Computed values

CsRb2KI4 (No. 65)
functional: r2SCAN meta-GGA
mean electronic dielectric constant ε∞: 2.667
orientationally averaged refractive index in the long-wavelength limit: 1.633

CsRbAgSb (No. 40), +3% biaxial strain in the (001) plane
functional: MN12-SX
theoretical bandgap: 1.2 eV